I-4 Ni3P(110) on Fd-3m Si(110) / r2SCAN+rVV10 (remark: this method failed a lab check: work of separation) / work of separation (WoS) 2.55 J m-2
cubic TaN(100) with a tetragonal CrO₂(100) overlayer / r2SCAN+rVV10 / work of separation (WoS) 3.34 J m-2 / smallest cross-interface atomic separation 1.82 Å / contact potential across the interface 3.37 eV
Fm-3m Al(111) on Pm-3n V3Sb(100), fit 4 / r2SCAN+rVV10 / work of separation (WoS) 3.30 J m-2 / smallest cross-interface atomic separation 2.57 Å / contact potential across the interface 0.506 eV
tetragonal Ni₃P(110) with a tetragonal MoSi₂(001) overlayer / r2SCAN+rVV10 / work of separation (WoS) 3.10 J m-2 / smallest cross-interface atomic separation 2.18 Å / contact potential across the interface -0.260 eV
tetragonal CuAlSe₂(101) with a tetragonal InGaAs₂(100) [zincblende (110)] overlayer / r2SCAN+rVV10 / work of separation (WoS) 0.737 J m-2 / smallest cross-interface atomic separation 2.46 Å / interface dipole potential step ΔV -0.640 eV
trigonal TiS₂(0001) with a monoclinic CaGa₄O₇(20-1) overlayer / r2SCAN+rVV10 / work of separation (WoS) 0.0385 J m-2 / smallest cross-interface atomic separation 2.37 Å / interface dipole potential step ΔV 0.650 eV
orthorhombic SrCO₃(100) with a rhombohedral CaCO₃(10-14) overlayer / r2SCAN+rVV10 / work of separation (WoS) 0.884 J m-2 / smallest cross-interface atomic separation 2.38 Å / interface dipole potential step ΔV 0.204 eV
rhombohedral La₄Ti₃O₁₂(01-12) with a rhombohedral InSe(0001) overlayer / r2SCAN+rVV10 / work of separation (WoS) 0.342 J m-2 / smallest cross-interface atomic separation 3.19 Å / interface dipole potential step ΔV 0.353 eV
hexagonal CdSe(10-10) with an orthorhombic MgB₄(100) overlayer / r2SCAN+rVV10 / work of separation (WoS) 0.964 J m-2 / smallest cross-interface atomic separation 2.52 Å
hexagonal MnAs(10-11) with a hexagonal TaB₂(10-11) overlayer / r2SCAN+rVV10 / work of separation (WoS) 2.08 J m-2 / smallest cross-interface atomic separation 2.11 Å / contact potential across the interface 0.933 eV
rhombohedral AlF₃(01-12) with a hexagonal MoC(11-20) overlayer, fit 2 / r2SCAN+rVV10 (remark: this method failed a lab check: work of separation) / work of separation (WoS) 0.893 J m-2
P-421m BaTe3(100) on P42/mnm TiO2(101) / r2SCAN+rVV10 / work of separation (WoS) 0.616 J m-2 / smallest cross-interface atomic separation 2.80 Å / interface dipole potential step ΔV 0.448 eV
cubic Si(110) with a cubic ZnS(110) overlayer / r2SCAN+rVV10 / work of separation (WoS) 2.09 J m-2 / smallest cross-interface atomic separation 2.25 Å / interface dipole potential step ΔV -0.344 eV
orthorhombic Cu₂GeTe₃(010) with an orthorhombic Ag₃Sn(100) overlayer / r2SCAN+rVV10 / work of separation (WoS) 0.874 J m-2 / smallest cross-interface atomic separation 2.58 Å / contact potential across the interface -0.0979 eV
tetragonal Zr₃GeO₈(103) with a wurtz-stannite Cu₂MgSiS₄(010) overlayer / r2SCAN+rVV10 / work of separation (WoS) 0.654 J m-2 / smallest cross-interface atomic separation 1.98 Å / interface dipole potential step ΔV 1.05 eV
tetragonal CuInS₂(101) with a trigonal TiSe₂(0001) overlayer / r2SCAN+rVV10 (remark: this method failed a lab check: work of separation) / work of separation (WoS) 0.274 J m-2
tetragonal Ba₂CaWO₆(112) with a zinc-blende ZnTe(110) overlayer / r2SCAN+rVV10 / work of separation (WoS) 0.774 J m-2 / smallest cross-interface atomic separation 1.90 Å / interface dipole potential step ΔV 0.891 eV
tetragonal CuGaS₂(110) with a tetragonal InGaSb₂(100) [zincblende (110)] overlayer / r2SCAN+rVV10 / work of separation (WoS) 0.568 J m-2 / smallest cross-interface atomic separation 2.57 Å / interface dipole potential step ΔV -0.671 eV
Pmmn TaNi3(010) on Fm-3m TaN(100) / r2SCAN+rVV10 / work of separation (WoS) 4.58 J m-2 / smallest cross-interface atomic separation 1.94 Å / contact potential across the interface 1.62 eV
hexagonal WSe₂(0001) with a rhombohedral RbNdSe₂(0001) overlayer / r2SCAN+rVV10 / work of separation (WoS) 0.212 J m-2 / smallest cross-interface atomic separation 3.46 Å / interface dipole potential step ΔV -1.78 eV
cubic GaAs(111)A with an InSe(0001) [P-6m2] overlayer, fit 2 / r2SCAN+rVV10 / work of separation (WoS) 0.368 J m-2 / smallest cross-interface atomic separation 3.01 Å / interface dipole potential step ΔV -0.158 eV
C2/m Sb2AsS2(20-1) on I-4 Hg2GeSe4(001) / r2SCAN+rVV10 / work of separation (WoS) 0.393 J m-2 / smallest cross-interface atomic separation 2.75 Å / interface dipole potential step ΔV -0.591 eV
cubic YNiBi(100) with a cubic SrSe(100) overlayer, fit 2 / r2SCAN+rVV10 / work of separation (WoS) 1.38 J m-2 / smallest cross-interface atomic separation 2.65 Å / interface dipole potential step ΔV -1.52 eV
rhombohedral Al₂O₃(01-12) with a hexagonal Na₃Sb(0001) overlayer, fit 2 / r2SCAN+rVV10 / work of separation (WoS) 0.770 J m-2 / smallest cross-interface atomic separation 2.18 Å / interface dipole potential step ΔV -1.16 eV